Q: What does MACE-MPA-0 (machine-learned potential) give for ordered MnAl0.75In0.25 in I4/mmm (remark: doubtful: it relaxed to a cell whose proportions differ from the given one's by over 8%)?
A: The polycrystalline shear wave velocity is 3.226 km s⁻¹ and the Debye temperature from elastic constants is 440.8 K.

Q: What does LDA give for Ti2W3 in R-3m?
A: The atomic volume is 15.3 Å3/atom.

Task: estimate the HISS result for YFAt2 in Cm.
Answer: computed energy band gap 3.28 eV

Task: estimate the PET-OMAD-S+D3(BJ) (machine-learned potential) result for HfNb2O7 in Pa-3 (remark: without LO-TO splitting).
Answer: top zone-centre optical mode 986 cm⁻¹

Q: What does MS-B86bl give for Cs4TlCl5 in I4 (remark: doubtful)?
A: The conduction-band effective mass is 0.90 m_e.

Task: estimate the PBEsol result for LaAl2LuO6 in P3m1.
Answer: formation energy -2.91 eV/atom

Task: estimate the PET-OMAD-S (machine-learned potential) result for Ir2CuAl6 in P-3m1.
Answer: formation energy -0.46 eV/atom

Task: estimate the DD-r2SCANH result for LaScIn2N4 in C2/m (keeping the YScIn2N4 lattice).
Answer: computed energy band gap 2.73 eV

Q: What does PBEsol give for Ta3Nb4 in I4/mmm?
A: The electronic density of states near the Fermi level (within about 0.2 eV) is 1.472 states/eV per atom, the shear modulus (VRH average) is 51.43 GPa, the E_Hill is 141.7 GPa, the elastic stiffness coefficient c11 is 278.6 GPa, the elastic stiffness coefficient c12 is 150.3 GPa and the elastic stiffness coefficient c13 is 150.5 GPa.

Q: What does optB88-vdW+U give for KSrNb2O6 in P4/mmm?
A: The electronic density of states near the Fermi level (within about 0.2 eV) is 0.185 states/eV per atom.

Q: What does WC give for ordered AuAl0.5Ga0.5S2 in I-4?
A: The formation energy is -0.48 eV/atom.

Q: What does PBEsol give for ordered Sc0.5In0.25Al0.25N in P2/m (uniaxial strain ε = +3.6% along [100])?
A: The elastic strain energy is 12.91 meV per atom and the applied uniaxial stress (σ > 0 for tension) is 10.15 GPa.

Q: What does PBEsol give for NaNCO in R-3?
A: The minimum optical phonon frequency ω_min at the Γ point (imaginary modes negative) is 57.59 cm⁻¹, the ε∞ (isotropic average) is 2.083, the orientationally averaged refractive index in the long-wavelength limit is 1.443 and the refractive index difference ne − no is 0.278.

Task: estimate the SevenNet-l3i5 (machine-learned potential) result for ordered Cd0.2Hg0.8Se0.2Te0.8 in R3m (biaxial ε∥ = +3%, (11-20) plane).
Answer: minimum optical phonon frequency ω_min at the Γ point (imaginary modes negative) 17.26 cm⁻¹

Q: What does WC give for ordered Al0.5Ga1.5S3 in P1 (remark: doubtful)?
A: The orientationally averaged effective hole mass (harmonic average) is 0.761 m_e.

Task: estimate the HSE06 result for ordered CdS0.2Se0.4Te0.4 in R3m.
Answer: electronic density of states near the Fermi level (within about 0.2 eV) 0.117 states/eV per atom